We ran ωB97X-D3(BJ) on the VOCl2···HCl product complex formed by gas-phase abstraction from VOCl3 by atomic hydrogen (doublet state) and found that its r_V–Cl (bond cleaved in the reaction) is 2.46 Å, its V–Cl Mayer BO (bond cleaved in the reaction) is 0.43, its separation of the hydrogen and chlorine atoms between which the reaction forms a bond is 1.29 Å and its Mayer bond order of the new H–Cl bond made by the reaction is 0.92.